Computed values

Compound	Space group	Theory	Remark	E<sub>form</sub> [eV per atom]
orthorhombic Cu<sub>5</sub>Ag<sub>3</sub>	#38	HSE06	-	0.09
cubic ScNi<sub>2</sub>Pb	#225	r2SCAN	-	-0.30
In6ZnGeN8	P-42m	PET-OMAD-S (machine-learned potential)	-	-0.04
cubic ScNbAl<sub>4</sub>	#216	RPA@r2SCAN	-	-0.43
monoclinic BAl<sub>2</sub>As<sub>2</sub>Sb	#6	MACE-MPA-0 (machine-learned potential)	-	-0.12
orthorhombic BaCdLa<sub>2</sub>O<sub>5</sub>	#71	r2SCAN+D3(BJ)-ATM	-	-2.91
HfTiMo2Si4	Pm	rev-vdW-DF2	doubtful: it includes the strain energy of another functional's geometry	-0.44
Ag2ZnSnTe4	I-4	PBEsol	-	-0.17
tetragonal HfTiCN	#109	PET-MAD-S 1.6 (machine-learned potential)	-	-1.56
trigonal Zr<sub>4</sub>SSe<sub>7</sub>	#156	rVV10	-	-1.36
rhombohedral InAl<sub>4</sub>P<sub>4</sub>Sb	#160	r2SCAN	-	-0.53
Li2HgSiSe3Te	Cm	PBEsol	-	-0.64
rhombohedral SrSn<sub>3</sub>S<sub>4</sub>	#166	SevenNet-0 (machine-learned potential)	-	-0.82
Pb5S2Se3	Immm	LDA	doubtful: it includes the strain energy of another functional's geometry	-0.56
monoclinic Cs<sub>3</sub>Rb<sub>5</sub>Te<sub>4</sub>	#6	r2SCAN+D3(BJ)	doubtful: it includes the strain energy of another functional's geometry	-1.22
TiAs2O6F2	P-3m1	PBEsol	doubtful: it includes the strain energy of another functional's geometry	-1.90